DFT results

Zn3Pd8P2 [No. 65]; DFT (PBEsol); mean atomic volume 14.9 Å^3/atom
GaAl3P2As2 [No. 2]; r2SCAN+D4; mean atomic volume 22.0 Å^3/atom